{"compound": "ScMgZn10", "space_group": "Pmmm", "method": "r²SCAN", "remark": "metallic, and in good metals electrons carry most of the heat", "bulk over shear modulus": 1.77, "longitudinal sound speed [km/s]": 4.91, "transverse sound speed [km/s]": 2.78, "mean sound speed [km/s]": 3.10, "Debye temperature [K]": 368, "minimum lattice thermal conductivity [W/(m K)]": 0.93}
{"compound": "Ga2Te2Se", "space_group": "Cc, No. 9", "method": "r2SCAN+rVV10", "bulk over shear modulus": 1.67, "longitudinal sound speed [km/s]": 3.19, "transverse sound speed [km/s]": 1.84, "mean sound speed [km/s]": 2.04, "Debye temperature [K]": 197, "minimum lattice thermal conductivity [W/(m K)]": 0.40}
{"compound": "SrLa2MgN (strontium lanthanum magnesium nitride)", "space_group": "P4/mmm, No. 123", "method": "r2SCAN+rVV10", "remark": "metallic, and in good metals electrons carry most of the heat", "bulk over shear modulus": 1.76, "longitudinal sound speed [km/s]": 4.32, "transverse sound speed [km/s]": 2.46, "mean sound speed [km/s]": 2.73, "Debye temperature [K]": 266, "minimum lattice thermal conductivity [W/(m K)]": 0.55}
{"compound": "intermetallic TiAu3", "space_group": "Pmmn, No. 59", "method": "r²SCAN", "remark": "metallic, and in good metals electrons carry most of the heat", "bulk over shear modulus": 3.05, "longitudinal sound speed [km/s]": 3.84, "transverse sound speed [km/s]": 1.83, "mean sound speed [km/s]": 2.06, "Debye temperature [K]": 239, "minimum lattice thermal conductivity [W/(m K)]": 0.63}
{"compound": "Sr2Au2Ge (strontium gold germanide)", "space_group": "C2/m, No. 12", "method": "r²SCAN", "remark": "metallic, and in good metals electrons carry most of the heat", "bulk over shear modulus": 2.39, "longitudinal sound speed [km/s]": 3.12, "transverse sound speed [km/s]": 1.62, "mean sound speed [km/s]": 1.81, "Debye temperature [K]": 179, "minimum lattice thermal conductivity [W/(m K)]": 0.39}
{"compound": "La2Pd2Al", "space_group": "C2/c", "method": "r²SCAN", "remark": "metallic, and in good metals electrons carry most of the heat", "bulk over shear modulus": 3.14, "longitudinal sound speed [km/s]": 3.91, "transverse sound speed [km/s]": 1.85, "mean sound speed [km/s]": 2.08, "Debye temperature [K]": 217, "minimum lattice thermal conductivity [W/(m K)]": 0.52}
{"compound": "La2ZnPdO6", "space_group": "R-3", "method": "r²SCAN", "bulk over shear modulus": 2.88, "longitudinal sound speed [km/s]": 5.75, "transverse sound speed [km/s]": 2.80, "mean sound speed [km/s]": 3.15, "Debye temperature [K]": 405, "minimum lattice thermal conductivity [W/(m K)]": 1.2}
{"compound": "TmTiGe (thulium titanium germanide)", "space_group": "P4/nmm, No. 129", "method": "r²SCAN", "remark": "metallic, and in good metals electrons carry most of the heat", "bulk over shear modulus": 1.56, "longitudinal sound speed [km/s]": 4.79, "transverse sound speed [km/s]": 2.82, "mean sound speed [km/s]": 3.13, "Debye temperature [K]": 341, "minimum lattice thermal conductivity [W/(m K)]": 0.78}
{"compound": "intermetallic Ni3Ir8", "space_group": "C2/m, No. 12", "method": "r²SCAN", "remark": "metallic, and in good metals electrons carry most of the heat", "bulk over shear modulus": 1.91, "longitudinal sound speed [km/s]": 5.34, "transverse sound speed [km/s]": 2.96, "mean sound speed [km/s]": 3.30, "Debye temperature [K]": 415, "minimum lattice thermal conductivity [W/(m K)]": 1.1}
{"compound": "C7H17Br2MnNO4", "space_group": "P2_1, No. 4", "method": "r2SCAN+rVV10", "bulk over shear modulus": 2.29, "longitudinal sound speed [km/s]": 3.32, "transverse sound speed [km/s]": 1.75, "mean sound speed [km/s]": 1.95, "Debye temperature [K]": 273, "minimum lattice thermal conductivity [W/(m K)]": 0.83}
{"compound": "Ba2P (barium phosphide)", "space_group": "P-3m1, No. 164", "method": "r2SCAN+rVV10", "remark": "metallic, and in good metals electrons carry most of the heat", "bulk over shear modulus": 3.03, "longitudinal sound speed [km/s]": 2.42, "transverse sound speed [km/s]": 1.16, "mean sound speed [km/s]": 1.30, "Debye temperature [K]": 105, "minimum lattice thermal conductivity [W/(m K)]": 0.19}
{"compound": "Ca2NiTaO6 (calcium nickel tantalum oxide)", "space_group": "P2_1/m, No. 11", "method": "r2SCAN+U", "bulk over shear modulus": 2.49, "longitudinal sound speed [km/s]": 6.39, "transverse sound speed [km/s]": 3.27, "mean sound speed [km/s]": 3.66, "Debye temperature [K]": 484, "minimum lattice thermal conductivity [W/(m K)]": 1.4}
{"compound": "chalcopyrite CdGeAs2", "space_group": "I-42d, No. 122", "method": "r2SCAN+rVV10", "bulk over shear modulus": 2.08, "longitudinal sound speed [km/s]": 4.34, "transverse sound speed [km/s]": 2.35, "mean sound speed [km/s]": 2.63, "Debye temperature [K]": 268, "minimum lattice thermal conductivity [W/(m K)]": 0.59, "expt.": "longitudinal speed of sound 3.78 km/s, Debye temperature 257 K (chalcopyrite, 4.2 K, from elastic constants)"}
{"compound": "intermetallic Mg6PtGa2", "space_group": "P-62m, No. 189", "method": "r²SCAN", "remark": "metallic, and in good metals electrons carry most of the heat", "bulk over shear modulus": 1.73, "longitudinal sound speed [km/s]": 4.65, "transverse sound speed [km/s]": 2.65, "mean sound speed [km/s]": 2.95, "Debye temperature [K]": 329, "minimum lattice thermal conductivity [W/(m K)]": 0.78}
{"compound": "Ba2GaSe4 (barium gallium selenide)", "space_group": "P2_1/c, No. 14", "method": "r2SCAN+rVV10", "bulk over shear modulus": 2.14, "longitudinal sound speed [km/s]": 3.35, "transverse sound speed [km/s]": 1.80, "mean sound speed [km/s]": 2.01, "Debye temperature [K]": 192, "minimum lattice thermal conductivity [W/(m K)]": 0.40}
{"compound": "intermetallic Ca2Pd2Pt", "space_group": "Immm, No. 71", "method": "r²SCAN", "remark": "metallic, and in good metals electrons carry most of the heat", "bulk over shear modulus": 2.88, "longitudinal sound speed [km/s]": 4.07, "transverse sound speed [km/s]": 1.98, "mean sound speed [km/s]": 2.23, "Debye temperature [K]": 241, "minimum lattice thermal conductivity [W/(m K)]": 0.59}
{"compound": "Ag2Al2SnS6 (silver aluminum tin sulfide)", "space_group": "C2/m, No. 12", "method": "r²SCAN", "bulk over shear modulus": 2.32, "longitudinal sound speed [km/s]": 3.79, "transverse sound speed [km/s]": 1.98, "mean sound speed [km/s]": 2.22, "Debye temperature [K]": 235, "minimum lattice thermal conductivity [W/(m K)]": 0.55}
{"compound": "intermetallic PdPtSn", "space_group": "P2_1/m, No. 11", "method": "r²SCAN", "remark": "metallic, and in good metals electrons carry most of the heat", "bulk over shear modulus": 3.24, "longitudinal sound speed [km/s]": 3.88, "transverse sound speed [km/s]": 1.81, "mean sound speed [km/s]": 2.04, "Debye temperature [K]": 234, "minimum lattice thermal conductivity [W/(m K)]": 0.62}
{"compound": "double perovskite Ba2MnWO6", "space_group": "Fm-3m, No. 225", "method": "r2SCAN+U", "bulk over shear modulus": 1.98, "longitudinal sound speed [km/s]": 5.57, "transverse sound speed [km/s]": 3.06, "mean sound speed [km/s]": 3.42, "Debye temperature [K]": 423, "minimum lattice thermal conductivity [W/(m K)]": 1.1}
{"compound": "intermetallic Y2Rh2Al3", "space_group": "C2/m, No. 12", "method": "r²SCAN", "remark": "metallic, and in good metals electrons carry most of the heat", "bulk over shear modulus": 2.22, "longitudinal sound speed [km/s]": 5.41, "transverse sound speed [km/s]": 2.87, "mean sound speed [km/s]": 3.21, "Debye temperature [K]": 358, "minimum lattice thermal conductivity [W/(m K)]": 0.87}
{"compound": "BiCrS2", "space_group": "R-3m", "method": "r²SCAN", "remark": "metallic, and in good metals electrons carry most of the heat", "bulk over shear modulus": 3.07, "longitudinal sound speed [km/s]": 4.24, "transverse sound speed [km/s]": 2.02, "mean sound speed [km/s]": 2.27, "Debye temperature [K]": 242, "minimum lattice thermal conductivity [W/(m K)]": 0.59}
{"compound": "C14H12BrClOS", "space_group": "P1", "method": "r2SCAN+rVV10", "bulk over shear modulus": 2.21, "longitudinal sound speed [km/s]": 3.25, "transverse sound speed [km/s]": 1.73, "mean sound speed [km/s]": 1.93, "Debye temperature [K]": 257, "minimum lattice thermal conductivity [W/(m K)]": 0.75}
{"compound": "TlCuSe2", "space_group": "I-42d", "method": "r²SCAN", "bulk over shear modulus": 2.73, "longitudinal sound speed [km/s]": 3.43, "transverse sound speed [km/s]": 1.70, "mean sound speed [km/s]": 1.91, "Debye temperature [K]": 193, "minimum lattice thermal conductivity [W/(m K)]": 0.44}
{"compound": "hexagonal antiperovskite Ba3SbN", "method": "r2SCAN+rVV10", "bulk over shear modulus": 1.92, "longitudinal sound speed [km/s]": 3.08, "transverse sound speed [km/s]": 1.71, "mean sound speed [km/s]": 1.90, "Debye temperature [K]": 177, "minimum lattice thermal conductivity [W/(m K)]": 0.35}